DFT (r2SCAN) gives Cl substituting for Si at the (211) twin boundary in C11b MoSi2 (one solute atom per 0.85 nm²) (remark: not checked against measurements) an impurity segregation energy at the most favourable site with respect to a substitutional lattice site in bulk MoSi2 (negative = exothermic) of -1.77 eV.